Simulation summary

Compound & Functional & Remark & Result \\
\hline
H loss from cyclo[CH(SiH)CHCHCHCH]* to the surface, giving cyclo[CH(Si)CHCHCHCH]* + H*, on Co/Si-terminated CoSi(100) & harmonic transition-state theory on rev-vdW-DF2 & this method missed its lab check on barriers & log10 of the forward rate constant in s⁻¹ (200 °C) 10.2; log10 of the forward rate constant in s⁻¹ (300 °C) 10.8; log10 of the forward rate constant in s⁻¹ (400 °C) 11.2 \\
the reaction cyclo[CH2CH2CH2CHCH]* → cyclo[CH2CH2CHCHCH]* + H* on Si-terminated C49-TiSi2(021) (axes a < c < b) & harmonic transition-state theory on r²SCAN+rVV10//rev-vdW-DF2 & the same calculation in rev-vdW-DF2 missed its lab check on barriers & log10 of the forward rate constant in s⁻¹ (200 °C) 0.5; log10 of the forward rate constant in s⁻¹ (300 °C) 2.8; log10 of the forward rate constant in s⁻¹ (400 °C) 4.4; log10 of the backward rate constant in s⁻¹ (300 °C, per site at unit coverages) 5.1; log10 of the reaction probability per collision from the gas (300 °C) -2.9 \\